Simulation summary

bare AlN(10-10), Cl atom (in Cl4Si2; bonded to Si; one of 2 alike) of reacted Si2Cl6 (split into Cl4Si2 (on Al and N) and 2 × Cl (on Al)), coverage 1.08 per nm² by HSE06 ΔSCF on r2SCAN+rVV10 geometries (remark: not checked against measurements; other products may be lower) -> ΔBE(Cl 2p3/2) vs. Cl bonded to Si in Si₂Cl₆(g) -1.48 eV
H₂PO₄⁻-mediated Si–N bond breaking in the Si(NHSiH₃)₂(NH₂)-NHSiH₃ cluster model of silicon nitride in water, associative pathway, 3 additional explicit waters, etchant concentration 1 mol/L by ωB97M-V/SMD//B3LYP-D4 (remark: this method missed its lab check; ωB97M-V's Si-N barriers are far below those from measured etch rates) -> gas-phase electronic energy term in the Gibbs free energy barrier ΔG‡ at 25 °C -65.2 kJ/mol, continuum solvation component of the Gibbs free energy barrier at 25 °C 24.6 kJ/mol, ZPE correction to the activation free energy at 25 °C 18.4 kJ/mol, ΔH_therm contribution to ΔG‡(25 °C) -3.1 kJ/mol, entropy term (-TΔS) of the free energy barrier at 25 °C 62.3 kJ/mol
bare monoclinic HfO2(-111), Mg atom (bonded to 3 C, and to 3 O of the surface) of intact adsorbed MgCp2, coverage 0.76 per nm² by r2SCAN on r2SCAN+rVV10 geometries (remark: partly dissociated, with a bond stretched by over 18%) -> ground-state Bader charge of Mg 1.65 e, Bader charge of Mg with the core hole (hole charge included) 2.11 e, change in adsorbate Bader electron population from the ground state to the core-hole state (overestimates electron transfer) 0.24
SiO₂ on Si₀.₅Ge₀.₅(001) strained to the silicon lattice, Si dangling bond (backed by two Si and one Ge, a centre of the Pb family) near the interface, 0.9 Å into the Si0.5Ge0.5 from interface 1, total charge 0, reaction: Si-H + H′2 → Si-H′ + HH′ by r²SCAN (remark: one path at one site in one model; the products have a lower arrangement; only H's modes are counted; the same calculation in HSE06 missed its lab check) -> ZPE correction to the forward barrier (H) -0.035 eV, zero-point energy correction to the forward activation energy, with deuterium -0.025 eV, zero-point vibrational energy correction to the reverse activation barrier, ordinary hydrogen (¹H) -0.042 eV, zero-point contribution to the barrier of the back reaction with deuterium -0.030 eV, ZPE correction to the reaction energy (H) 0.008 eV, reaction-energy shift from zero-point motion for ²H 0.006 eV
vacancy-compensated Mg-doped Pca2₁ Hf₀.₅Zr₀.₅O₂, Mg on 6.25% of cation sites and vacancies on 3.12% of O sites, (001) film, in-plane biaxial strain -2%, a single quasi-random Hf₁₅Zr₁₅Mg₂O₆₂ configuration, best (lowest) unconstrained path found for reversing P in 32 f.u. by r2SCAN+rVV10 -> VTS per cation 32.47 Å³, computed band gap Eg (at the transition state) 4.4 eV
reaction Hf(CH3O)(MeCp)2* → Hf(MeCp)2* + CH3O* on Si-terminated HfSi(210) (axes b < c < a) by rev-vdW-DF2 (remark: this method missed its lab check) -> activation barrier relative to the adsorbed reactant 1.27 eV
α-Al2O3 (space group R-3c), N on O's site next to Y on Al's site, in its lowest form at each charge by r²SCAN (remark: not checked against measurements) -> lowest eigenvalue of the elastic dipole tensor in charge state +1, with the Fermi level at the VBM (positive for lattice expansion) 17.2 eV, middle eigenvalue of the elastic dipole tensor, charge state +1, EF at the valence band maximum (positive for lattice expansion) 25.5 eV, largest principal value of the elastic dipole tensor in charge state +1 with the Fermi level at the VBM (positive for lattice expansion) 32.2 eV
reaction Ni(tmeda)(CH3)Cl* + H* → Ni(tmeda)Cl* + CH4* on Al-terminated Ni2Al3(10-11), tmeda: tetramethylethylenediamine by harmonic transition-state theory on r2SCAN+rVV10//rev-vdW-DF2 (remark: the same calculation in rev-vdW-DF2 missed its lab check on barriers; a bond is so stretched that an adsorbate may be little more than its pieces; the barrier may be far too high, as the path may not begin at the reactant's lowest pose; only an estimate, as no saddle converged; further bonds break past the saddle) -> log10 of the forward rate constant in site⁻¹ s⁻¹ at 200 °C and unit coverages -14.8, log10 of the forward rate constant in site⁻¹ s⁻¹ at 300 °C and unit coverages -9.7, log10 of the forward rate constant in site⁻¹ s⁻¹ at 400 °C and unit coverages -6.2
pristine Cu₂O(111), surface Cu atom (bonded to O; 3.0 Å below the adsorbate-free surface's top heavy atom; one of 3 alike) beside reacted GaEt3 (split into C4H10Ga (on O) and C2H5CuO (with CuO from the slab, with no bond to the surface)), adsorbed at a surface density of 0.81 × 10¹⁴ per cm² by r2SCAN on r2SCAN+rVV10 geometries (remark: another termination may be more stable; the surface is metastable, as it has a lower form; includes a rearrangement of the slab; other products may be lower) -> ground-state Bader charge of Cu 0.24 e, Bader charge of Cu with the core hole (hole charge included) 0.77 e, max–min spread in initial-state Cu 2p3/2 chemical shifts among like atoms 0.19 eV
H interstitial in amorphous In-Zn-O (In:Zn = 1:5) by HISS (remark: a learned potential made the glass; the activation energy is too high, to judge by measurements) -> sample-to-sample standard deviation of the long-range migration barrier out of the deepest site, charge state +1 0.18 eV
amorphous In-Ga oxide (In:Ga = 1:2), O atom (bonded to 1 In and 2 Ga; 2.91 Å from the defect) at interstitial H (charge +1; as a hydroxyl; nearest metals Ga at 2.5 Å, In at 2.6 Å, Ga at 2.7 Å, Ga at 2.8 Å and In at 3.2 Å) by r²SCAN (remark: not checked against measurements; a learned potential made the glass; without the cell's charged background, about 0.2 eV higher per unit of positive charge; with the core hole its sign may differ) -> initial-state ΔBE(O 1s) vs. the O mean in the defect-free film 0.70 eV, change in the atom's initial-state O 1s binding energy on introducing the defect 0.14 eV
H-covered Ru(0001) (θ = 1 ML, fcc sites), N atom (in a molecule with no bond to the surface; bonded to H, C and N) of intact adsorbed benzotriazole, adsorbed at a surface density of 0.99 × 10¹⁴ per cm² by PBEsol ΔSCF on r2SCAN+rVV10 geometries (remark: its lab check passed, but had no case like this; a charge-transfer final state, so the main line may lie higher) -> N 1s core-level binding energy relative to EF (calibrated against one experimental peak) 400.67 eV